Calculated properties

| formula | case | theory | remark | E_f at the electrode's E_F (O₂ molecule reference) [eV] |
|---|---|---|---|---|
| O interstitial in a monoclinic HfO₂(010) stack sandwiched between TiN(001) electrodes, with 7.5 more O atoms per nm² | defect in the m-HfO₂ layer, 9.9 Å away from the electrode's terminating plane at interface 2, at a density of 9.4 × 10¹³ cm⁻² | r²SCAN | one site in one model; a lone defect's would differ; only one void was searched; not checked against measurements | -0.12 |